First-principles data

compound & space group & system & method & energy relative to the unstrained cell [meV/atom] & uniaxial stress, positive in tension [GPa] \\
\hline
rock salt yttrium nitride & No. 225 & uniaxial [001] strain of +2% & PET-OMAD-S (machine-learned potential) & 4.891 & 5.284 \\